Simulation summary

Task: estimate the PBEsol result for the band of the symmetric Si-O stretch of O bonded to two Si (mixed with the motion of the slab's own bonds; one mode per cell) at the reacting site after the step O-H* + SiPh(OMe)3 → O-SiPh(OMe)2* + MeOH on α-cristobalite SiO2(101) slab bearing 4.9 single silanols (≡Si-OH) per square nanometer of surface (1.6 nm² surface cell) (remark: not checked against measurements; another conformer than in r2SCAN+rVV10; the product may have lower forms; less sure, as it couples to atoms that were held; rough, from few k-points).
Answer: infrared intensity per cell, sum of the two in-plane polarizations 92 km/mol